Sb5As3 [Cm, monoclinic] by PBE => density 6.020 g/cm³, mean distance to the nearest neighbour 2.712 Å, lattice constant a 9.094 Å, lattice constant b 8.316 Å, lattice constant c 6.118 Å, β of the conventional cell 96.38 °
CrTa2C3 [Immm, orthorhombic] by PBEsol => density 12.08 g/cm³, mean distance to the nearest neighbour 2.147 Å, lattice constant a 3.095 Å, lattice constant b 4.367 Å, lattice constant c 9.152 Å, mean distance from the Cr site to its 6 nearest neighbours 2.151 Å
ZnO [F-43m] by PBE => density 5.486 g/cm³, mean distance to the nearest neighbour 2.000 Å, lattice constant a 4.619 Å, mean distance from the Zn site to its 4 nearest neighbours 2.000 Å; vs experimental value: a = 4.47 Å (zinc-blende); ZnO (zincite, P63mc): density = 5.67 g/cm³
TaVCN [P3m1, trigonal] by PBEsol => density 10.81 g/cm³, mean distance to the nearest neighbour 2.130 Å, lattice constant a 2.886 Å, lattice constant c 5.489 Å, mean distance from the Ta site to its 6 nearest neighbours 2.210 Å
ZnFe3 [Pm-3m, cubic] by PBEsol => density 8.460 g/cm³, mean distance to the nearest neighbour 2.528 Å, lattice constant a 3.576 Å, mean distance from the Zn site to its 12 nearest neighbours 2.528 Å
TaSbO5 [C2/m, monoclinic] by PBE => density 6.425 g/cm³, mean distance to the nearest neighbour 1.948 Å, lattice constant a 7.825 Å, lattice constant b 7.718 Å, lattice constant c 6.830 Å, β of the conventional cell 106.4 °
AlCuNi [P3m1, trigonal] by PBEsol => density 6.904 g/cm³, mean distance to the nearest neighbour 2.459 Å, lattice constant a 2.663 Å, lattice constant c 11.69 Å, mean distance from the Al site to its 12 nearest neighbours 2.566 Å
Ag3Rh3Sb2 [P4mm, tetragonal] by PBEsol => density 10.91 g/cm³, mean distance to the nearest neighbour 2.759 Å, lattice constant a 4.023 Å, lattice constant c 8.235 Å, mean distance from the Rh site to its first shell of neighbours 2.798 Å
MgSnO2 [Imma, orthorhombic] by rev-vdW-DF2 => density 4.289 g/cm³, mean distance to the nearest neighbour 2.058 Å, lattice constant a 5.520 Å, lattice constant b 5.575 Å, lattice constant c 8.807 Å, mean distance from the Mg site to its 4 nearest neighbours 2.002 Å
ScBN2 [Amm2, orthorhombic] by rVV10 => density 3.010 g/cm³, mean distance to the nearest neighbour 1.652 Å, lattice constant a 5.716 Å, lattice constant b 2.846 Å, lattice constant c 17.05 Å, mean distance from the Sc site to its 3 nearest neighbours 2.007 Å
KBiHf2S6 [P4/mmm] by r2SCAN => density 5.481 g/cm³, mean distance to the nearest neighbour 2.647 Å, lattice constant a 4.984 Å, lattice constant c 9.723 Å, mean distance from the S site to its 2 nearest neighbours 2.488 Å
BaSrHfSnO6 [F-43m] by PBEsol => density 7.386 g/cm³, mean distance to the nearest neighbour 2.225 Å, lattice constant a 8.222 Å, mean distance from the Hf site to its 6 nearest neighbours 2.054 Å